## HfSnGe2O8 [Cmm2], +2.25% biaxial strain in (001), no Poisson relaxation
HSE06@PBE results
theoretical bandgap: 3.18 eV

## In3Sn2 [Fmmm], +2.4% biaxial strain in (001), no Poisson relaxation
LDA results
theoretical bandgap: 0.00 eV

## ScBiO3 [R3c]
PBEsol results
theoretical bandgap: 3.07 eV

## ordered Sn0.5Ge0.5O2 [P2_1/c], (001) biaxial strain, ε = -1%
PBEsol results
theoretical bandgap: 1.13 eV